Compound & Symmetry & System & Method & Remark & Result \\
\hline
ZrCu2As2 & P-3m1 & (01-11) surface, slab: large & RPBE & - & RPBE adsorption energy of OH -0.62 eV; RPBE adsorption energy of H$_2$O -0.43 eV; difference in adsorption energies ΔΔE_ads(OH − H$_2$O) at the RPBE level -0.19 eV \\
Ag$_3$Al$_2$V$_3$O$_{12}$ & Ia-3d & - & HSE06 & - & computed direct gap E$_g$^dir 3.49 eV \\
TlTc$_2$O$_8$ & P-1 & - & r2SCAN+rVV10 & - & total magnetic moment per atom 0.00 μ_B/atom \\
(110) pyrochlore yttrium dititanate surface & Fd-3m & - & r²SCAN & - & ionization energy 6.07 eV \\
Ca$_3$GeSe$_3$S & P2$_1$ & - & r2SCAN+rVV10 & - & total magnetic moment per atom 0.00 μ_B/atom \\
NdYGaAlO$_6$ & P-1 & - & r²SCAN & - & shear modulus 104 GPa; Young's modulus of elasticity 266 GPa \\
Zr$_6$Al$_2$N & Fm-3m & - & r²SCAN & - & average volume per atom 19.4 Å3/atom \\
Al$_4$Sb$_2$Te$_2$Se & Cc & - & r2SCAN+rVV10 & - & formation energy from the elements -0.46 eV/atom \\
(101) Nb$_7$Mo$_2$C$_8$ surface & C2/m & - & r²SCAN & - & surface formation energy 1.60 J/m2 \\
(131) Co$_2$NiPt$_3$ surface & Cmmm & - & r²SCAN & on (131), nearest to Pt & dissociative chemisorption energy of CH$_4$ with fragments on neighbouring sites at the r²SCAN level 0.14 eV \\
Li$_2$VO$_3$(OH) & P2$_1$ & - & r2SCAN+rVV10 & - & bulk modulus 42 GPa \\
K2NaSrCaY3Mn4O16 & P-1 & - & r²SCAN & the magnetic order is undecided & site magnetic moment (max.) 2.39 μ_B; J$_s$ 0.41 T; magnetic energy difference ΔE = E$_{other}$ − E$_{FM}$ (lowest-energy other order) 0.0 meV per magnetic atom \\